r2SCAN on HSE06 geometries run on wurtzite ZnO (P63mc), Mo on Zn's site, charge +2, spin 1, about C3v symmetry, nucleus: Mo with 5 O at 1.91 to 2.19 Å, part of the defect and with the most spin (remark: transition-metal guests' couplings missed their lab check; the orbital term is left out, and may be large) finished: A_iso(⁹⁵Mo) = 83.9 MHz, molybdenum-95 axial hyperfine coupling b (A∥ = a + 2b) = -14.3 MHz